La2Rh2CuGe3 (Amm2), (010) surface, ending in La2Rh2CuGe3 over La2Rh2CuGe3
functional: r2SCAN
direction-averaged surface stress (tensile positive): 1.1 N/m

monoclinic La5Ti2O12 (C2/m, #12), (001) slab, terminated by half a layer of La, with 2 O beneath
functional: r2SCAN
direction-averaged surface stress (tensile positive): 0.9 N/m

triclinic K3GeO3(NH2) (P-1, #2), (001) slab, K-terminated, with K and O beneath
functional: r2SCAN
direction-averaged surface stress (tensile positive): 0.4 N/m

tetragonal YFe4Ge2 (P42/mnm, #136), (001) slab, YFe4Ge2-terminated, with YFe4Ge2 beneath
functional: r2SCAN
direction-averaged surface stress (tensile positive): 0.4 N/m

cubic Sr (strontium) (Fm-3m, #225), (111) slab, Sr-terminated, with Sr beneath
functional: r2SCAN
direction-averaged surface stress (tensile positive): 0.0 N/m

CaNi3O4 (Pm-3n), (110) surface, ending in half a plane of CaO2 over Ni
functional: r²SCAN+U
direction-averaged surface stress (tensile positive): 2.9 N/m

tetragonal TbZrSb (I4/mmm, #139), (103) slab, terminated by half a layer of Zr, with Sb beneath
functional: r²SCAN+rVV10
direction-averaged surface stress (tensile positive): 0.9 N/m

CrB-type YCo, (001) slab, YCo-terminated, with YCo beneath
functional: r2SCAN
direction-averaged surface stress (tensile positive): 1.1 N/m